DFT results

Within DFT (r2SCAN), La4RhZn (F-43m, cubic) is found to have a ħω_p of 1.46 eV, a r.m.s. Fermi speed of 1.71 ×10⁵ m/s and a ρ·λ of 43.0 ×10⁻¹⁶ Ω m².
Within DFT (r2SCAN), SrRuRh2Ga4 (R-3m, rhombohedral) is found to have a Rh–Ga nearest-neighbor distance of 2.52 angstrom, a Ru–Ga nearest-neighbor distance of 2.52 angstrom and a Sr–Ga nearest-neighbor distance of 3.23 angstrom.
Within DFT (r2SCAN), Sr4Zn2AlSi5 (P-6m2, hexagonal) is found to have an imaginary part of the interband dielectric function at 3 eV of 17 and an imaginary part of the interband dielectric function at 5 eV of 6.7.
Within DFT (r2SCAN), ZrIr (Pnma, orthorhombic) (remark: metallic, and in good metals electrons carry most of the heat) is found to have a κe at 300 K (Wiedemann–Franz, PBEsol) of 20 W/mK, a B/G of 3.33, a longitudinal acoustic velocity of 4.52 km/s, a shear sound velocity of 2.09 km/s, an average sound speed v_avg of 2.36 km/s, a θD of 266 K and a glass limit of κ_lat of 0.70 W/mK.
Within DFT (r2SCAN), CsCl-type SrCd is found to have a formation energy per atom of -0.34 eV/atom.
Sr4CuZnW2O12 (P4/m, tetragonal) was studied in r²SCAN+U, where its average spin moment per Cu atom including induced moments equals 1 Bohr magnetons.
Within r²SCAN+rVV10, the 237Np Mössbauer spectrum of RbBa2NpS5 (Immm, orthorhombic) is found to have an isomer shift (IS) at the Np site relative to NpAl2 of -23 mm/s.
TaCoRu (P63/mmc) was studied in DFT (r2SCAN), where its Ta–Co nearest-neighbor distance equals 2.44 angstrom and its dNN(Ru–Ru) equals 2.64 angstrom.
Within hybrid DFT (HSE06), C8H6ClNO4 (P-1, triclinic) is found to have a computed band-gap energy of 3.99 eV.
Within r²SCAN+U, NaCeCu2F8 (I422, tetragonal) is found to have an average net Bader charge per Na atom of 0.92 e, an average net Bader charge per Ce atom of 2.44 e, an average net Bader charge per Cu atom of 1.36 e and an average net Bader charge per F atom of -0.76 e.
Within DFT (r2SCAN), PuGa2 (P6/mmm, hexagonal) is found to have a Pu-projected spin moment magnitude from a calculation with spin-orbit coupling of 4.86 Bohr magnetons and a net spin moment with SOC of 5.26 μB per formula unit.
Ca2Mg2Cu (Ibam, orthorhombic) was studied in DFT (r2SCAN), where its absorption cross section per unit volume of a small sphere in water from 400 to 700 nm equals 35 μm²/μm³ and its absorption cross section per unit volume of a small sphere in water from 700 to 1350 nm equals 3.4 μm²/μm³.
Within DFT (r2SCAN), RbAg2F4 (C2/c, monoclinic) is found to have a max. atomic-sphere spin moment ms of 0.49 Bohr magnetons and an energy difference E_non-AM − EAM between the most stable non-altermagnetic and altermagnetic orders of -6.3 meV per magnetic atom.
ScZrSe3 (C2/m, monoclinic) was studied in DFT (r2SCAN), where its reflectance (λ = 450 nm) equals 34 %, its reflectance (λ = 550 nm) equals 29 %, its reflectance (λ = 633 nm) equals 22 % and its reflectance (λ = 650 nm) equals 21 %.
Within DFT (r2SCAN), Ti11Sb5 (I422, tetragonal) is found to have an imaginary part of the interband dielectric function at 3 eV of 13 and an imaginary part of the interband dielectric function at 5 eV of 8.5.
Ca3Mg7In4 (C2/m, monoclinic) was studied in DFT (r2SCAN), where its average net Bader charge per Ca atom equals 1.34 e, its average net Bader charge per Mg atom equals 1.08 e and its average net Bader charge per In atom equals -2.91 e.
Within DFT (r2SCAN), La2Ni4Ge3Si (P-4m2, tetragonal) is found to have a stiffness matrix element C11 of 214 GPa, a stiffness matrix element C12 of 57.9 GPa, a stiffness matrix element C13 of 97.1 GPa, a stiffness matrix element C33 of 173 GPa, a stiffness matrix element C44 of 68.5 GPa and a stiffness matrix element C66 of 36.0 GPa.
ZrNF (P21/c) was studied in GW (G0W0@r²SCAN), where its computed band-gap energy equals 3.53 eV.
Within DFT (r2SCAN), Hf3NiRu2GaAl2 (Amm2, orthorhombic) is found to have a bulk resistivity times mean free path along the axis where the product is largest of 31.8 ×10⁻¹⁶ Ω m².
PtGe4 (P4/nbm, tetragonal) was studied in DFT (r2SCAN), where its shear modulus equals 30.2 GPa, its modulus of elasticity in tension equals 81.2 GPa, its Poisson ratio equals 0.35, its calculated density equals 9.01 g/cm³, its K equals 87.0 GPa and its universal anisotropic index equals 1.3.
Within DFT (r2SCAN), FeAgAl2 (P4/mmm, tetragonal) is found to have an iron electric field gradient (Vzz) of 3.66 ×10²¹ V/m², an EFG asymmetry parameter η at the Fe site of 0.00, a silver electric field gradient (Vzz) of -1.22 ×10²¹ V/m², an EFG asymmetry parameter η at the Ag site of 0.00, an aluminum electric field gradient (Vzz) of 0.89 ×10²¹ V/m² and an EFG asymmetry parameter η at the Al site of 0.00.
Within r²SCAN+rVV10, Ca7PoBr12 (R-3, rhombohedral) is found to have a Po 6p orbital occupancy per atom of 5.4, an occupied Po 6p band centre relative to the VBM of -0.37 eV, a Br 4p orbital occupancy per atom of 5.7 and an occupied Br 4p band centre relative to the VBM of -2.04 eV.
Y4In2O (P2_1/m, monoclinic) was studied in DFT (r2SCAN), where its Y 4d orbital occupancy per atom equals 1.7, its occupied Y 4d band centre relative to EF equals -1.96 eV, its In 5s orbital occupancy per atom equals 1.2, its occupied In 5s band centre relative to EF equals -5.43 eV, its In 5p orbital occupancy per atom equals 2.7 and its occupied In 5p band centre relative to EF equals -1.33 eV.
EuPo (Fm-3m, cubic) was studied in r²SCAN+rVV10, where its Eu-5d N(EF) per eV per Eu atom equals 0.039, its Eu-4f N(EF) per eV per Eu atom equals 0.20 and its Po-6p N(EF) per eV per Po atom equals 0.024.